PBE0-D3(BJ)//ωB97X-D3(BJ) run on Br atom elimination from SiHBr₃ upon gas-phase electron capture to leave the SiHBr₂⁻ anion (remark: not checked against measurements) finished: minimum energy thermochemically required for the reaction at 0 K = 1.36 eV
PBE0-D3(BJ)//ωB97X-D3(BJ) run on gas-phase ion-pair formation e⁻ + IrMe(CO)4 → IrMe(CO)3⁻ + CO⁺ + e⁻ (remark: not checked against measurements) finished: minimum energy thermochemically required for the reaction at 0 K = 13.65 eV
B2GP-PLYP-D3(BJ)//ωB97X-D3(BJ) run on dissociative ionization of gaseous W(O)H into WH + O⁺ + 2 e⁻ by electron impact (remark: not checked against measurements) finished: minimum energy thermochemically required for the reaction at 0 K = 21.02 eV
B2GP-PLYP-D3(BJ)//ωB97X-D3(BJ) run on gas-phase ion-pair formation e⁻ + butyrolactone → C4H5O2⁺ (SMILES O=C1[CH]CCO1) (rearranged) + H⁻ + e⁻, parent molecule: γ-butyrolactone (remark: not checked against measurements) finished: minimum energy thermochemically required for the reaction at 0 K = 11.92 eV
PBE0-D3(BJ)//ωB97X-D3(BJ) run on gas-phase dissociative electron attachment e⁻ + Hf(tBu)(OMe)3 → Hf(OMe)3⁻ + tBu (remark: not checked against measurements) finished: minimum energy thermochemically required for the reaction at 0 K = 2.45 eV
B2GP-PLYP-D3(BJ)//ωB97X-D3(BJ) run on dissociative electron capture by gaseous FeOF to give FeO + F⁻ (remark: not checked against measurements; a ground state's spin is unsure) finished: minimum energy thermochemically required for the reaction at 0 K = 2.29 eV
CCSD(T)//ωB97X-D3(BJ) run on gas-phase ion-pair formation e⁻ + SiHMe3 → SiMe3⁺ + H⁻ + e⁻ (remark: not checked against measurements) finished: minimum energy thermochemically required for the reaction at 0 K = 9.54 eV
PBE0-D3(BJ)//ωB97X-D3(BJ) run on the gas-phase dissociative electron attachment e⁻ + Cu(NH2)2 → Cu(NH2)⁻ + NH2 (remark: not checked against measurements; the double hybrid and the other functionals disagree) finished: minimum energy thermochemically required for the reaction at 0 K = 2.06 eV